Calculated properties

compound, symmetry, system, theory, Zr nearest-neighbour distance at the dislocation core [angstrom], Löwdin charge on Zr at the dislocation core [e], "distance r from the core center, most stable site [angstrom]", excess Voronoi volume of its most stable site in the clean dislocation core [%]
Mo, Im-3m, "Zr on Mo's site at the ⟨100⟩ edge dislocation, Burgers vector ⟨100⟩, line along ⟨011⟩, glide plane (011), one defect per 8.9 Å of line", DFT-PBEsol, 2.58, 0.10, 1.2, 23.7